Calculated properties

| formula | symmetry | system | functional | remark | result |
|---|---|---|---|---|---|
| tantalum nitride (TaN) | P-62m | indium hopping between interstitial positions | r²SCAN | - | net atomic charge of In from Bader analysis, lowest-energy state -0.58 e; local magnetic moment on In in the most stable configuration 0.01 μB; relaxation volume in the lowest-energy state 26.2 Å3; shortest In-Ta distance in the lowest-energy state 2.41 Å; shortest In-N distance in the lowest-energy state 2.80 Å |
| tantalum carbide (TaC) | Fm-3m | indium incorporated on the tantalum sublattice | r²SCAN | - | net Bader charge of indium 1.52 e; local magnetic moment on In 0 μB; trace of the relaxation volume tensor 4.3 Å3; shortest indium-carbon distance 2.30 Å |
| hydroxylated m-HfO2(-111) with terminal and bridging OH coverages of 2.3 and 2.3 nm⁻² | - | In atom (bonded to 3 Cl, and to 2 O of the surface) of intact adsorbed InCl3, surface coverage 0.76 nm⁻² | r²SCAN on r²SCAN+rVV10 geometries | - | ground-state q_Bader(In) 1.79 e; Bader atomic charge q(In) in the core-hole final state, hole charge counted 2.18 e; number of electrons gained by the adsorbate on core-hole formation from Bader analysis, which overestimates the charge transfer 0.28 |
| In_i in amorphous Ga2O3 | - | q = +3 e, averaged over the simulation cells | r²SCAN | a learned potential made the glass | Bader charge of indium (In) at the saddle point of the diffusion hop 1.90 e; M_tot (migration transition state) 0.0 μB; d_min(In–X), X = any atom, migration saddle point 1.97 Å; transition-state strain energy of the glass matrix for migration 6.42 eV |